Calculated properties

Ca2CuGaC6 (space group P-6m2) | r²SCAN | formation energy from the elements -0.21 eV atom⁻¹
LaCuS$_2$ (space group No. 166) | r2SCAN+rVV10 | formation energy from the elements -1.50 eV atom⁻¹
UAsS (space group P4/nmm) | r²SCAN | formation energy from the elements -1.48 eV atom⁻¹
ErAlB4 (space group Cmmm) | r²SCAN | formation energy from the elements -0.56 eV atom⁻¹
ZnGaTeI (space group No. 164) | r2SCAN+rVV10 | formation energy from the elements -0.40 eV atom⁻¹
CsSiBr$_3$ (space group No. 11) | r2SCAN+rVV10 | formation energy from the elements -1.13 eV atom⁻¹
LaNiAsO (space group No. 129) | GGA-PBE | formation energy from the elements -1.88 eV atom⁻¹
LaRuSn (space group No. 129) | r²SCAN | formation energy from the elements -0.60 eV atom⁻¹